DFT results

Calculations on monoclinic BaSrTiTe4 in P2_1/m, no. 11 with GW (G₀W₀@r²SCAN) yield a calculated band gap of 2.35 eV.
Calculations on orthorhombic Ti3InC in Cmmm, no. 65 (lattice parameters set to Ti3InN values) with MVS yield a calculated band gap of 0.00 eV.
Calculations on ScAlPAs in R3m (+0.5% biaxial strain in the (11-20) plane) with B1WC yield a calculated band gap of 1.66 eV.
Calculations on rhombohedral Cs2MgC2O6 in R-3m, no. 166 with EV93 yield a calculated band gap of 3.51 eV.
Calculations on triclinic SeS3 in P1, no. 1 with HSE06+D3 yield a calculated band gap of 2.61 eV.
Calculations on Cd2Mg2STe3 in P3m1 with HISS yield a calculated band gap of 2.27 eV.
With DD-r²SCANH, we obtain for cubic Cs2RbRhCl6 in Fm-3m, no. 225 (shear strain of +1.5% between the [110] and [001] directions) a calculated band gap of 5.50 eV.
Calculations on Ti2Rh2AsP in P-4m2 with HSEsol yield a calculated band gap of 1.62 eV.
With hybrid DFT (HSE06), we obtain for Pb4CdSTe4 in R-3m (+1% uniaxial strain along [1-100]) a calculated band gap of 0.89 eV.
Calculations on Rb2AuBr in R-3m (on the lattice of Rb2AuCl) with DFT (r2SCAN) yield a calculated band gap of 3.17 eV.
With DFT (r2SCAN), we obtain for rhombohedral AlN in R3m, no. 160 a calculated band gap of 4.47 eV. When AlN (2H, P63mc) is measured, the band gap is 6.2 eV (direct).
With vdW-DF2, we obtain for orthorhombic Nb2Au3 in Immm, no. 71 a calculated band gap of 0.00 eV.